formula & space group & system & functional & remark & oxygen-17 hyperfine interaction tensor eigenvalue closest to zero [MHz] & principal component of A(¹⁷O) with the second-largest magnitude [MHz] & ¹⁷O HFC principal value A_ii (greatest in magnitude) [MHz] & A_iso^core(¹⁷O) [MHz] \\
\hline
antiferrodistortive strontium titanium trioxide & - & substitutional Cr impurity at the Ti site, charge +1, spin 1/2, about C1 symmetry, nucleus: O with 1 Cr at 1.76 Å, 1 Ti at 2.26 Å and 3 Sr at 2.60 to 2.80 Å, 1.76 Å from the atom with the most spin & HSE06 hybrid DFT & some of the distortion may be the host's own & -2.10 & 10.2 & 11.3 & -11.2 \\
alpha-aluminum(III) oxide & - & O self-interstitial neighboring a substitutional Cl impurity at the O site, charge 0, spin 1/2, about C1 symmetry, nucleus: O with 4 Al at 1.78 to 2.03 Å, 2.2 Å from the atom with the most spin & HSE06 hybrid DFT & this charge is never the stable one & -17.5 & -17.5 & -35.6 & 4.38 \\
hafnium zirconate & Pc, #7 & substitutional W impurity at the Hf site, polar orthorhombic phase, Hf and Zr in alternate (001) planes, charge -1, spin 3/2, about C1 symmetry, nucleus: O with 1 Zr at 2.11 Å, 1 Hf at 2.12 Å and 1 W at 2.13 Å, 2.13 Å from the atom with the most spin & HSE06 hybrid DFT & - & -0.83 & 1.27 & 4.67 & 0.95 \\
disilicon dinitride oxide & Cmc21, #36 & substitutional B impurity at the Si site neighboring a substitutional B impurity at the Si site, charge -1, spin 1/2, about C1 symmetry, nucleus: O with 1 B at 1.46 Å and 1 Si at 1.61 Å, 2.47 Å from the atom with the most spin & HSE06 hybrid DFT & - & -16.6 & -16.7 & -32.0 & 3.71 \\
hafnium(IV) silicate & I41/amd, #141 & Si-on-Hf antisite defect neighboring a substitutional P impurity at the Si site, charge 0, spin 1/2, about C1 symmetry, nucleus: O with 1 Si at 1.59 Å and 1 Hf at 2.09 Å, 2.69 Å from the atom with the most spin & HSE06 hybrid DFT & - & -50.0 & -50.2 & -65.1 & 3.08 \\
monoclinic HfO2 & P21/c & Sr on Hf's site, charge -1, spin 1/2, about C1 symmetry, nucleus: O with 1 O at 2.09 Å and 4 Hf at 2.18 to 2.43 Å, 2.09 Å from the atom with the most spin & HSE06 hybrid DFT & this charge is never the stable one & -14.1 & -15.1 & -214 & 56.8 \\
cubic Y2O3 & Ia-3 & Ca on Y's site next to N on O's site, charge -1, spin 1/2, on the Y site with 6 O at a mean 2.28 Å, about C1 symmetry, nucleus: O with 3 Y at 2.21 to 2.29 Å and 1 Ca at 2.38 Å, 3.1 Å from the atom with the most spin & HSE06 hybrid DFT & - & -0.35 & -0.41 & -6.50 & 1.50 \\
zincite (zinc monoxide) & - & substitutional Pt impurity at the Zn site, charge -1, spin 1/2, about Cs symmetry, nucleus: O with 4 Zn at 1.96 to 1.99 Å, 3.09 Å from the atom with the most spin & HSE06 hybrid DFT & - & -40.5 & -40.6 & -60.8 & 4.98 \\